First-principles data

We ran r2SCAN+D3(BJ) on P$_{8}$SeS$_{3}$ [Cm, no. 8] and found that its harmonic average of the effective mass of holes over crystal directions is 0.276 m0, its maximum zone-centre phonon frequency ω$_{max}$ of the modelled cell is 485.3 cm-1 and its enthalpy of mixing ΔH$_{mix}$ from the P21/m end members P$_{2}$Se and P$_{2}$S is 0.038 meV atom⁻¹.
When ZnCa$_{2}$O$_{3}$ [C2/m, no. 12] is calculated with vdW-DF-cx (remark: doubtful), the harmonic average of the effective mass of holes over crystal directions is 1.652 m0.
We ran GGA-PBEsol on AlPOTe$_{2}$Se [P1, no. 1] and found that its harmonic average of the effective mass of holes over crystal directions is 0.730 m0, its G$_{H}$ is 10.61 GPa, its polycrystalline Young's modulus (Hill) is 26.50 GPa, its maximum zone-centre phonon frequency ω$_{max}$ of the modelled cell is 913.3 cm-1, its enthalpy of mixing ΔH$_{mix}$ from the P1 end members AlPOSe$_{3}$ and AlPOTe$_{3}$ is 11.86 meV atom⁻¹ and its Poisson's ratio (Voigt–Reuss–Hill average) is 0.249.
We ran LDA on ZnHgCa$_{2}$Se$_{4}$ [R3m, no. 160] and found that its harmonic average of the effective mass of holes over crystal directions is 0.265 m0.
When Ca2TiPtO6 [I4/m] is calculated with SCAN+rVV10 (remark: doubtful), the harmonic average of the effective mass of holes over crystal directions is 1.893 m0.
When CaSrNI [P$\bar{6}$m2, no. 187] is calculated with r²SCAN, the harmonic average of the effective mass of holes over crystal directions is 4.796 m0.
We ran rVV10 on PbCaCl$_{2}$I$_{2}$ [P$\bar{1}$, no. 2] and found that its harmonic average of the effective mass of holes over crystal directions is 1.391 m0, its G$_{H}$ is 4.49 GPa, its polycrystalline Young's modulus (Hill) is 12.30 GPa, its Poisson's ratio (Voigt–Reuss–Hill average) is 0.369 and its polycrystalline longitudinal elastic wave velocity v$_{l}$ is 2.212 km/s.
When Y$_{2}$InSc$_{3}$N$_{6}$ [P3m1, no. 156] is calculated with r2SCAN+SOC, the harmonic average of the effective mass of holes over crystal directions is 0.612 m0.
When Ga$_{2}$Rb$_{2}$SeTe$_{3}$ [C2, no. 5] is calculated with r2SCAN+D3(BJ)+SOC, the harmonic average of the effective mass of holes over crystal directions is 0.611 m0.
When LaRhTe [F-43m] is calculated with r²SCAN, the harmonic average of the effective mass of holes over crystal directions is 0.218 m0, the G$_{H}$ is 33.47 GPa, the polycrystalline Young's modulus (Hill) is 89.61 GPa, the C$_{11}$ is 168.6 GPa and the C$_{12}$ is 54.49 GPa.
We ran TASK on CuNa$_{2}$RbO$_{2}$ [I4/mmm, no. 139] (remark: doubtful) and found that its harmonic average of the effective mass of holes over crystal directions is 3.341 m0.
We ran GGA-PBEsol on Zn$_{3}$HgMgSe$_{5}$ [R3m, no. 160] and found that its harmonic average of the effective mass of holes over crystal directions is 0.175 m0, its G$_{H}$ is 21.08 GPa, its polycrystalline Young's modulus (Hill) is 56.31 GPa, its C$_{11}$ is 89.00 GPa and its C$_{12}$ is 40.97 GPa.
We ran OFR2 on Cd3Zn3S4Te2 [P3m1] and found that its harmonic average of the effective mass of holes over crystal directions is 0.272 m0.
When SrLa2ZrO6 [R3] is calculated with r²SCAN, the harmonic average of the effective mass of holes over crystal directions is 2.116 m0, the G$_{H}$ is 48.30 GPa, the polycrystalline Young's modulus (Hill) is 126.4 GPa, the C$_{11}$ is 223.3 GPa and the C$_{12}$ is 119.5 GPa.
When Cd$_{4}$ZnSSe$_{4}$ [Imm2, no. 44] is calculated with GGA-PBEsol, the harmonic average of the effective mass of holes over crystal directions is 0.177 m0, the G$_{H}$ is 17.57 GPa, the polycrystalline Young's modulus (Hill) is 47.72 GPa, the Poisson's ratio (Voigt–Reuss–Hill average) is 0.358 and the polycrystalline longitudinal elastic wave velocity v$_{l}$ is 3.811 km/s.
We ran LDA on TlRb$_{2}$CO$_{3}$F [P2$_{1}$/m, no. 11] (remark: doubtful) and found that its harmonic average of the effective mass of holes over crystal directions is 4.180 m0.
When Ca$_{4}$PAsO [I4mm, no. 107] is calculated with GGA-PBEsol (remark: doubtful: two programs disagree under PBEsol), the harmonic average of the effective mass of holes over crystal directions is 0.372 m0.
When Ga$_{2}$BP$_{3}$ [I$\bar{4}$m2, no. 119] is calculated with GGA-PBEsol, the harmonic average of the effective mass of holes over crystal directions is 0.234 m0, the G$_{H}$ is 68.22 GPa, the polycrystalline Young's modulus (Hill) is 168.2 GPa, the C$_{11}$ is 201.6 GPa and the C$_{12}$ is 36.73 GPa.
We ran BLYP on Zn$_{2}$NaK$_{3}$Se$_{4}$ [Cm, no. 8] and found that its harmonic average of the effective mass of holes over crystal directions is 0.887 m0.
When BiBa$_{4}$SbO$_{8}$ [Cmmm, no. 65] is calculated with GGA-PBEsol, the harmonic average of the effective mass of holes over crystal directions is 0.998 m0.
We ran TM on barium indate [P4/mmm, no. 123] (remark: doubtful: the gap is so narrow that the bands may be inverted) and found that its harmonic average of the effective mass of holes over crystal directions is 0.749 m0.
When PtKO$_{6}$I [P312, no. 149] is calculated with SCAN+rVV10 (remark: doubtful), the harmonic average of the effective mass of holes over crystal directions is 6.173 m0.
When Sn$_{2}$Pb$_{3}$SeTe$_{4}$ [I4mm, no. 107] is calculated with MS-B86bl, the harmonic average of the effective mass of holes over crystal directions is 0.183 m0.
We ran r²SCAN on Ca$_{4}$Li$_{2}$PNSe$_{2}$ [I4/mmm, no. 139] and found that its harmonic average of the effective mass of holes over crystal directions is 0.438 m0 and its maximum zone-centre phonon frequency ω$_{max}$ of the modelled cell is 700.2 cm-1.